We ran r²SCAN on NaB2AsO6 (space group R-3) (element: Na) and found that its sodium binding energy (weakest-bound atom) is 6.16 eV, its voltage to remove the most loosely bound sodium atom is 6.16 V, its effective volume of the most weakly bound Na atom is 1.4 Å3, its ΔM_tot of the cell on removal of one Na atom is 1 Bohr magnetons and its V_onset for Na extraction is 6.16 V.